Calculated properties

[PBEsol] Al2TeSe, Cl substituting for Se (Cl_Se) in a sheet, sublattice concentration 1/9: unit-cell edge length a = 3.901 Å, thickness between the outermost atoms = 5.083 Å, ⟨dNN⟩ (dopant site, 3-fold coordination) = 2.592 Å, relative change in area per atom = 0.220 %
[PBEsol] In7As6Sb [No. 160], Hg substituting for In (Hg_In) (site 1 of 7), 4.76% Hg-doped: unit-cell edge length a = 4.339 Å, lattice constant c = 74.76 Å, ⟨dNN⟩ (dopant site, 4-fold coordination) = 2.628 Å, relative change in volume per atom = -0.209 %
[PBE+D3(BJ)] NbW3S8 [Pmm2], Br substituting for S (site 3 of 4), 1 in 16: unit-cell edge length a = 3.191 Å, b lattice parameter = 12.14 Å, lattice constant c = 5.536 Å, ⟨dNN⟩ (dopant site, 3-fold coordination) = 2.603 Å, relative change in volume per atom = 1.332 %
[PBE+D3(BJ)] WMoSe3Te [P3m1], P substituting for Te, 1 in 4: unit-cell edge length a = 3.317 Å, lattice constant c = 12.84 Å, ⟨dNN⟩ (dopant site, 3-fold coordination) = 2.401 Å, relative change in volume per atom = -2.106 %